Simulation summary

- MgPbS3Sn (P3m1, No. 156): PBEsol (remark: doubtful: the gap is so narrow that the bands may be crossed or inverted) computed band gap 0.03 eV
- CoCuO4 (Cmmm, No. 65), on the lattice of IrCuO4: PBEsol density of states within about 0.2 eV of the Fermi level 0.776 states/eV per atom, spin polarisation near the Fermi level -31.82 %, largest spin moment on one atom 1.036 μB
- La3N2Pb (I4/mmm, No. 139): r2SCAN formation energy -1.30 eV per atom
- corrosive sublimate (Cmc21, No. 36), on the lattice of HgBr2: r²SCAN+D3(BJ) electron effective mass 0.66 electron masses